Calculated properties

| Crystal | Space group | Case | Functional | Remark | γ_surf [J/m^2] | experiment |
|---|---|---|---|---|---|---|
| Zr₂Ni₂Sn(100) surface | P4₂/mnm, tetragonal | slab thickness = 7.0 Å | vdW-DF | doubtful: it includes the strain energy of another functional's geometry | 1.77 | - |
| KNaTeBr₆(11-20) surface | P312, trigonal | slab thickness = 7.3 Å | r2SCAN | - | 0.18 | - |
| BaCaCdAs₂(100) surface | Cmc2₁, orthorhombic | slab thickness = 6.6 Å | MACE-MPA-0 (machine-learned potential) | - | 0.79 | - |
| fcc Ir(311) surface | - | slab thickness = 6.9 Å | HSE06 | doubtful: it includes the strain energy of another functional's geometry | 3.25 | - |
| CaPt₃P(100) surface | I4mm, tetragonal | slab thickness = 4.0 Å | PBEsol | - | 1.30 | - |
| KNaHg₂Br₆(11-20) surface | R-3, rhombohedral | slab thickness = 3.6 Å | HSE06 | - | 0.05 | - |
| Au | R-3m | (0001) surface, 4.8 Å film | optPBE-vdW | - | 0.84 | Au (Fm-3m): mean surface energy 1.39 J/m² (at melting point) |
| CaPdZn₂Ge(100) surface | Imm2, orthorhombic | slab thickness = 4.1 Å | PBEsol | - | 1.04 | - |
| Mg₂Au₄CuSn(10-10) surface | R-3m, rhombohedral | slab thickness = 6.6 Å | vdW-DF2 | doubtful: it includes the strain energy of another functional's geometry | 0.44 | - |
| Pb₂Sn₂SSe₃(110) surface | P4mm, tetragonal | slab thickness = 14.9 Å | r2SCAN | doubtful: it includes the strain energy of another functional's geometry | 0.20 | - |
| PtAu₂(11-20) surface | P-3m1, trigonal | slab thickness = 4.3 Å | r2SCAN | - | 1.50 | - |
| InTeS₂(11-20) surface | R-3m, rhombohedral | slab thickness = 7.5 Å | SevenNet-l3i5 (machine-learned potential) | - | 0.13 | - |
| BaZrO₃(11-20) surface | R-3c, rhombohedral | slab thickness = 11.8 Å | HSE06 | - | 1.21 | - |
| scheelite SrWO4 | I41/a | (101) surface, 4.9 Å film | HSE06 | - | 0.41 | - |
| BaAgCrTe₃(001) surface | P2₁/m, monoclinic | slab thickness = 9.5 Å | PBEsol | - | 0.41 | - |
| Y₃Rh₂NiIn₃(10-10) surface | P-62m, hexagonal | slab thickness = 12.8 Å | r2SCAN | - | 1.43 | - |